Formula & Space group & System & Method & Remark & Result \\
\hline
NbW3Ni4Ge4 & Pm & - & DFT-LDA & doubtful: it includes the strain energy of another functional's geometry & ΔH$_f$ -0.23 eV/atom \\
hexagonal ordered ScP$_{0.5}$As$_{0.5}$ & P6$_3$/mmc & - & r2SCAN meta-GGA & - & density of states N(E) averaged over approximately E$_F$ ± 0.4 eV 0.131 states/eV per atom \\
orthorhombic Al$_2$GaP$_2$Sb & Imm2 & neutral $\mathrm{Sb_{Ga}}$ center, calculated in a cell of 30 atoms & HSE12 & - & calculated widest DOS gap near the Fermi level E$_F$ 0.830 eV; calculated electronic gap between occupied and empty levels 0.830 eV \\
trigonal Ga$_2$Mo$_3$VC$_2$ & P3m1 & - & DFT-LDA & - & density of states N(E) averaged over approximately E$_F$ ± 0.2 eV 0.675 states/eV per atom \\
cubic zinc oxide ZnO₂ & #205 & boron substituting for zinc, site fraction 1/8 & r²SCAN+rVV10 & - & energy of substitution 0.42 eV \\
monoclinic Pt$_2$BaAsSb(010) surface & P2$_1$/m & 9.3 Å thick & r²SCAN-L & doubtful: the cells may differ in a second way, such as a distortion that only some of them made, so their differences needn't come from the stated change & density of states N(E) averaged over approximately E$_F$ ± 0.2 eV 0.452 states/eV per atom \\
Mg2Ni3In3 & P63/mcm & Cd substituting for In, 1 in 12 & PET-OMat-S (machine-learned potential) & - & energy of substitution 0.33 eV \\
tetragonal W$_4$Ti(110) surface & I4/m & 19.9 Å thick & MS-PBEl & - & density of states N(E) averaged over approximately E$_F$ ± 0.2 eV 0.720 states/eV per atom \\
tetragonal SnCuPd(001) surface & I4/mmm & 6.8 Å thick & r2SCAN meta-GGA & doubtful & WF 4.58 eV \\
Pd$_7$ScGe$_2$ & - & (100)-cut slab, around 8 Å in thickness, indices relative to the ordered structure's axes, outermost Pd exchanged for Ni & r2SCAN meta-GGA & doubtful: the cells may differ in a second way, such as a distortion that only some of them made, so their differences needn't come from the stated change & WF 4.35 eV \\
monoclinic Mo$_2$Ti$_3$WC$_6$(110) surface & C2/m & 8.6 Å thick & r²SCAN+SOC & - & calculated VBM–CBM gap 0.00 eV \\
AgZnGaS3 & Cm & (010) surface, 9.5 Å film & DFT-LDA & - & IP 5.97 eV \\
orthorhombic ordered In$_{0.2}$Ga$_{0.6}$Al$_{0.2}$P & Imm2 & - & PET-MAD-S 1.6 (machine-learned potential) & - & ΔH$_f$ -0.52 eV/atom \\
tetragonal Ru$_4$VNb$_3$ & P4/mmm & neutral $\mathrm{Va_{Nb}}$ center (14-fold site), calculated in a cell of 32 atoms & r²SCAN+rVV10 & - & density of states N(E) averaged over approximately E$_F$ ± 0.4 eV 0.787 states/eV per atom \\
trigonal Zr$_2$CN & P3m1 & neutral $\mathrm{v_{Zr}}$ center (site 3 of 6), calculated in a cell of 36 atoms & HSE06 hybrid DFT & - & density of states N(E) averaged over approximately E$_F$ ± 0.4 eV 0.174 states/eV per atom \\
Y3CuGeS7 & P63 & Se substituting for S (site 2 of 3), 1 in 28 & GGA-PBEsol & - & energy of substitution 0.45 eV \\
monoclinic ZnLi$_2$SiSe$_2$Te$_2$ & C2 & - & HSE06 hybrid DFT & - & ΔH$_f$ -0.78 eV/atom \\
tetragonal RuZr$_5$ & P4/mmm & - & r²SCAN+SOC & - & density of states N(E) averaged over approximately E$_F$ ± 0.4 eV 1.063 states/eV per atom \\
tetragonal boron antimonide (BSb) & P4$_2$/mnm & - & LAK & - & reciprocal of the direction-averaged inverse hole effective mass 0.277 m₀ \\
orthorhombic Al$_2$Ag$_3$Au$_8$(010) surface & Cmmm & 22.4 Å thick & HSE06 hybrid DFT & doubtful: it includes the strain energy of another functional's geometry & surface energy σ 1.09 J m-2 \\
monoclinic V$_2$Ti$_2$Si$_3$ & C2/m & - & r2SCAN meta-GGA & - & volume per atom 14.3 Å³ per atom \\
tetragonal Co$_3$Fe(100) surface & I4/mmm & 3.5 Å thick & GGA-PBEsol & - & WF 4.68 eV \\
tetragonal MoSi$_7$C$_8$ & I$\bar{4}$m2 & - & GGA-PBEsol & - & density of states N(E) averaged over approximately E$_F$ ± 0.4 eV 0.269 states/eV per atom; spin polarization around the Fermi energy -0.04 %; maximum spin magnetic moment on a single atom 0.073 Bohr magnetons \\
cubic AlV$_4$Se$_8$(001) surface & F$\bar{4}$3m & 15.1 Å thick & HSE06 hybrid DFT & doubtful: the cells may be in different spin or electronic states, so their differences needn't come from the stated change & IP 6.21 eV \\
orthorhombic IrZr$_3$N & Cmcm & neutral $\mathrm{Zr_{Ir}}$ center, calculated in a cell of 30 atoms & r2SCAN meta-GGA & - & density of states N(E) averaged over approximately E$_F$ ± 0.4 eV 0.595 states/eV per atom \\
G-phase Al$_{12}$Mn & - & $\mathrm{Tl_{Al}}$ center, doped with 4.17% thallium & HSE06 hybrid DFT & - & density of states N(E) averaged over approximately E$_F$ ± 0.4 eV 0.241 states/eV per atom \\
orthorhombic ZnRh$_2$B & Cmcm & - & GGA-PBEsol & - & ΔH$_f$ -0.45 eV/atom \\
GaAl5Sb6 & R3 & - & DD-r²SCANH & - & calculated widest DOS gap near the Fermi level E$_F$ 1.511 eV; calculated electronic gap between occupied and empty levels 1.511 eV \\
monoclinic Ag$_2$RhF$_8$(100) surface & C2/m & 14.5 Å thick & GGA-PBEsol & - & density of states N(E) averaged over approximately E$_F$ ± 0.2 eV 0.746 states/eV per atom; spin polarization around the Fermi energy -57.29 %; maximum spin magnetic moment on a single atom 0.854 Bohr magnetons \\
trigonal ordered Zr$_{0.5}$Ti$_{1.5}$C & P$\bar{3}$m1 & $\mathrm{N_{C}}$ center (next to 6 Ti), sublattice concentration 1/12 & HISS & - & density of states N(E) averaged over approximately E$_F$ ± 0.4 eV 0.490 states/eV per atom \\
rhombohedral MnSc$_3$N & R$\bar{3}$c & - & PBEsol+SOC & - & density of states N(E) averaged over approximately E$_F$ ± 0.4 eV 1.131 states/eV per atom; maximum spin magnetic moment on a single atom 3.197 Bohr magnetons; largest orbital moment magnitude on any atom 0.024 Bohr magnetons \\
MgMnBi2S4Cl2 & C2/m & neutral Cl vacancy, 30-atom cell & r²SCAN+rVV10 & not the ground state & total spin moment per cell 14.08 Bohr magnetons; maximum spin magnetic moment on a single atom 4.425 Bohr magnetons \\